Within GGA-PBEsol, AgCdAsS4 [I-4] (on the lattice of AgZnAsS4) (remark: without LO-TO splitting) is found to have a top optical phonon of 387 cm-1.
Within r²SCAN, SrTiSi₂O₇ [Cmcm] (-0.75% [001] uniaxial strain) is found to have a static permittivity of 9.5.
Ca₂LaY [P4mm] was studied in r²SCAN, where its computed band gap equals 0.00 eV.
Within LDA, Sr2AgAuNi2Si4 [C222] is found to have a density of states within about 0.2 eV of the Fermi level of 0.555 states/eV per atom.
Within GGA-PBEsol, Cs2MoO2S2 [C2/c] (-2.4% biaxial strain in the (001) plane) is found to have a lowest optical phonon at the zone centre (negative if imaginary) of 25.63 cm⁻¹, a mean electronic relative permittivity of 3.556 and a long-wavelength refractive index (mean over directions) of 1.886.
Cd8Al [I4/mmm] was studied in SevenNet-l3i5 (machine-learned potential), where its elastic constant C11 equals 40.65 GPa, its elastic constant C12 equals 46.82 GPa, its elastic constant C13 equals 35.55 GPa, its elastic constant C33 equals 49.58 GPa and its elastic constant C44 equals -2.75 GPa.
NbSi₄C₂Ge₃ [Imm2] was studied in GGA-PBEsol, where its lowest optical phonon at the zone centre (negative if imaginary) equals 78.36 cm⁻¹.
Within GGA-PBEsol, Zn₄SbPN₆ [Cm] is found to have a static permittivity of 12.2.
Within MACE-MPA-0 (machine-learned potential), Au₅Ni [P4/mmm] is found to have an elastic constant C44 of 34.72 GPa, a Poisson's ratio (Hill average) of 0.416, a longitudinal speed of sound in a polycrystal of 3.172 km/s, a transverse speed of sound in a polycrystal of 1.205 km/s and an elastic Debye temperature of 158.7 K.
ZnAlBO₄ [I-4] (at 12 GPa) was studied in r²SCAN, where its change in volume equals -6.503 %.
Within evGW0@r2SCAN, KInCl₃ [R3] (under biaxial strain of -0.5% in the (0001) plane) is found to have a computed band gap of 4.53 eV.
In₂BaCl₂Br₂ [C2/m] (cell parameters taken from In₂PbCl₂Br₂) was studied in HSE, where its computed smallest direct gap equals 3.288 eV.
Sr₃ZnN₂O [P4/mmm] was studied in WC, where its hole mass (harmonic mean over directions) equals 0.649 m_e.
Within r²SCAN, CuPS₃ [P4₂/mnm] is found to have a lowest optical phonon at the zone centre (negative if imaginary) of 42.62 cm⁻¹, a mean electronic relative permittivity of 6.504 and a long-wavelength refractive index (mean over directions) of 2.550.
Within r2SCAN50, Li₂InAlSe₂S₂ [C2] is found to have an energy of mixing from Li2InAlSe4 and Li2InAlS4 in the I-42m structure of 2.749 meV/atom.
Within r²SCAN, MnRuNiAl [F-43m] (uniaxially strained by +2.25% along [001], zero transverse strain) is found to have a net moment of 1.02 μB/atom.